First-principles data

When K3AgMo2O8 (P-3m1) is calculated with r²SCAN, the average volume of potassium atoms by Bader partitioning is 19.7 Å3, the average volume of silver atoms by Bader partitioning is 18.3 Å3, the average volume of molybdenum atoms by Bader partitioning is 11.1 Å3 and the average volume of oxygen atoms by Bader partitioning is 17.6 Å3. When Ag4GaAl7 (P-3m1) is calculated with r²SCAN, the Ag 4d PDOS per atom integrated over occupied states is 9.8, the silver 4d band centre (filled states only, Fermi level at zero) is -5.86 eV, the Ga 4s PDOS per atom integrated over occupied states is 1.1, the gallium 4s band centre (filled states only, Fermi level at zero) is -5.87 eV, the Ga 4p PDOS per atom integrated over occupied states is 2.0 and the gallium 4p band centre (filled states only, Fermi level at zero) is -4.65 eV. When CdZnS2 (Pmn21) is calculated with r²SCAN, the distance to the convex hull is 21 meV/atom, the E_coh is 2.99 eV/atom and the density is 4.50 g cm⁻³. We ran r²SCAN on LaZn3 (Cmcm) and found that its C11 is 117 GPa, its C12 is 31.7 GPa, its C13 is 50.0 GPa, its C22 is 111 GPa, its C23 is 41.9 GPa and its C33 is 92.8 GPa. When Mg4TaNb3N8 (R-3m) is calculated with r²SCAN, the reflection dip wavelength λ_dip is 610 nm and the reflectance at the dip is 9 %. When Sr5Ca2Mg (Pbam) is calculated with r²SCAN, the shortest Sr–Mg distance is 3.69 Å and the shortest Sr–Ca distance is 3.94 Å. When NiMn3Cl8 (C222) is calculated with r2SCAN+U, the shortest Ni–Cl distance is 2.40 Å and the shortest Mn–Cl distance is 2.52 Å. We ran r2SCAN+rVV10 on Na2MgSnBr6 (R3) and found that its calculated Eg is 3.46 eV. When Zr5Sn3P (P63/mcm) is calculated with r²SCAN, the average volume of zirconium atoms by Bader partitioning is 16.4 Å3, the average volume of tin atoms by Bader partitioning is 29.4 Å3 and the average volume of phosphorus atoms by Bader partitioning is 20.7 Å3. When Fe2Co2Al (R-3m) is calculated with r²SCAN, the magnetization is 1.71 T and the spin polarisation at the Fermi level is -24 %. When PdCu3Ga8 (Pm-3m) is calculated with r²SCAN, the shortest Cu–Ga distance is 2.49 Å and the shortest Pd–Ga distance is 2.56 Å. When Mn2RhAu (Pmmm) is calculated with r²SCAN, the atomic volume is 14.9 Å3/atom.